Simulation summary

Mg$_3$AuGa$_3$ (C2/m, monoclinic) by r²SCAN → energy of formation -0.28 eV/atom
TaCo$_2$B$_2$ (1 1 2) surface (C2/m, monoclinic), slab: large by r²SCAN → adsorption energy of O by r2SCAN -2.374 eV
Ag$_2$SnTe$_3$ (Imm2, orthorhombic), Va$_\text{Te}^{0}$, μ_Te at the Te-rich limit by r2SCAN+rVV10 → defect formation energy 1.23 eV
HgCd$_4$Te$_5$ (R3m, rhombohedral) by r2SCAN+rVV10 → volume 34.7 Å³/atom